Calculated properties

## Al2SbP (No. 160)
DFT-PBE results
remark: doubtful: it includes the strain energy of another functional's geometry
formation energy: -0.31 eV per atom

## Pt3NiAl6 (P3m1)
PET-OMat-S (machine-learned potential) results
formation energy: -0.89 eV per atom

## Zn2CdSb2P4 (No. 111)
SevenNet-0 (machine-learned potential) results
formation energy: 0.15 eV per atom

## Ti2Pd3 (No. 63)
DFT-PBE results
formation energy: -0.60 eV per atom

## K2TiF6 (No. 164)
DFT-PBE results
formation energy: -3.25 eV per atom

## CsCoCl3 (No. 194)
DFT-PBE results
formation energy: -1.23 eV per atom

## CoNiBr4 (No. 10), two-dimensional crystal, 1L
rev-vdW-DF2 results
formation energy: -0.49 eV per atom

## YAl3N4 (No. 47)
DFT-r2SCAN results
formation energy: -1.33 eV per atom